AlBN2 (space group R3m) (biaxially strained by +2% in the (0001) plane) was studied in WC, where its calculated E_gap equals 3.2 eV.
Within PBE+D3(BJ), CaMgCl4 (calcium magnesium chloride) (space group C2/m) (C2/m chemical order, 50% hetero-pairs) is found to have a calculated E_gap of 4.9 eV.